Simulation summary

orthorhombic In6 La1 Ni3 (Pmmn, orthorhombic) by r2SCAN, with independent particles => film's extinction coefficient k at 193 nm 2.18, film's refractive index n at 193 nm 0.88, thickness for an optical density of 3 at 193 nm 52 nm
CsPb3Bi (I4mm) by r2SCAN, with independent particles => film's extinction coefficient k at 193 nm 1.58, film's refractive index n at 193 nm 0.49, thickness for an optical density of 3 at 193 nm 75 nm
cubic Mn1 Ru1 (Pm-3m, cubic) by r2SCAN, with independent particles => film's extinction coefficient k at 193 nm 2.45, film's refractive index n at 193 nm 0.88, thickness for an optical density of 3 at 193 nm 46 nm
tetragonal As2 Ba1 Pd2 (P4/mmm, tetragonal) by r2SCAN+rVV10, with independent particles => film's extinction coefficient k at 193 nm 1.59, film's refractive index n at 193 nm 1.77, thickness for an optical density of 3 at 193 nm 67 nm
SrCdBi2 (I4/mmm) by r2SCAN+rVV10, with independent particles => film's extinction coefficient k at 193 nm 1.84, film's refractive index n at 193 nm 0.82, thickness for an optical density of 3 at 193 nm 62 nm
ScMg3Rh4 (R-3m) by r2SCAN, with independent particles => film's extinction coefficient k at 193 nm 1.78, film's refractive index n at 193 nm 1.09, thickness for an optical density of 3 at 193 nm 63 nm
tetragonal Hg1 Sb4 Sn2 Zn1 (I-4, tetragonal) by r2SCAN+rVV10, with independent particles => film's extinction coefficient k at 193 nm 2.05, film's refractive index n at 193 nm 0.85
tetragonal Ga5 Mg2 (I4/mmm, tetragonal) by r2SCAN, with independent particles => film's extinction coefficient k at 193 nm 2.17, film's refractive index n at 193 nm 0.35
cubic Ag1 Ca3 O4 (Pm-3m, cubic) by r2SCAN, with independent particles => film's extinction coefficient k at 193 nm 0.67, film's refractive index n at 193 nm 1.94, thickness for an optical density of 3 at 193 nm 158 nm
Pb (Fm-3m) by r2SCAN+rVV10, with independent particles => film's extinction coefficient k at 193 nm 1.75, film's refractive index n at 193 nm 0.18, thickness for an optical density of 3 at 193 nm 70 nm
Th3Co2Sn7 (Cmmm) by r2SCAN, with independent particles => film's extinction coefficient k at 193 nm 2.62, film's refractive index n at 193 nm 1.31
orthorhombic Au2 Ge1 In1 (Pmmn, orthorhombic) by r2SCAN, with independent particles => film's extinction coefficient k at 193 nm 1.76, film's refractive index n at 193 nm 1.12